interstitial H in amorphous In-Al-O with an In/Al atomic ratio of 2/1, H bound to a pair of In atoms at distances of 1.76 and 2.12 Å, q = -1, no O closer to H than the one at 2.30 Å by r2SCAN (remark: a learned potential made the glass; this method's wavenumbers just missed their lab check) -> highest harmonic vibrational frequency of H 1680 cm-1, QTAIM charge of H -0.40 e
interstitial H in amorphous In-Sn-Zn oxide (In:Sn:Zn = 1:1:1), charge -1, with H bonded to Zn at 1.62 Å, Zn at 1.83 Å, and 2.54 Å from the nearest O by r2SCAN (remark: a learned potential made the glass; this method's wavenumbers just missed their lab check) -> highest harmonic vibrational frequency of H 1661 cm-1, QTAIM charge of H -0.44 e
an O vacancy holding one H in amorphous Sn-Zn oxide (Sn:Zn = 1:1), charge +1, with H bonded to Sn at 2.02 Å, Sn at 2.14 Å, Sn at 2.25 Å, and 2.60 Å from the nearest O by r2SCAN (remark: a learned potential made the glass; this method's wavenumbers just missed their lab check) -> highest harmonic vibrational frequency of H 1123 cm-1, QTAIM charge of H -0.51 e
O vacancy capturing one H in amorphous In-W-O (In:W = 5:1), charge state +1, H–In bond lengths 1.78, 2.06 and 2.44 Å, nearest H–O distance 2.62 Å by r2SCAN (remark: a learned potential made the glass; this method's wavenumbers just missed their lab check) -> highest harmonic vibrational frequency of H 1689 cm-1, QTAIM charge of H -0.45 e